vdW-DF3-opt1 run on In4Ag2PdLa (R-3m) (remark: doubtful: it includes the strain energy of another functional's geometry) finished: formation energy = -0.3 eV per atom
DFT-PBEsol run on HfTl2Cl4I2 (C2/m) finished: formation energy = -1.4 eV per atom
PET-MAD-S 1.6 (machine-learned potential) run on Bi2In2SSeTe4 (Cm) (remark: doubtful: it includes the strain energy of another functional's geometry) finished: formation energy = -0.4 eV per atom
PET-MAD-S 1.6 (machine-learned potential) run on Tl5BiTe4 (C2/m) finished: formation energy = -0.4 eV per atom
BLYP run on AlGa8Pd6 (R-3) (remark: doubtful: it includes the strain energy of another functional's geometry) finished: formation energy = -0.4 eV per atom
DFT-HSE06 run on InRu3Sc2 (Cmmm) (remark: doubtful: it includes the strain energy of another functional's geometry) finished: formation energy = -0.5 eV per atom
DFT-r2SCAN run on W4Ge3Si5 (Amm2) finished: formation energy = -0.1 eV per atom
r2SCAN+SOC run on AlGaIn3Sb5 (Imm2) (remark: doubtful: it includes the strain energy of another functional's geometry) finished: formation energy = -0.2 eV per atom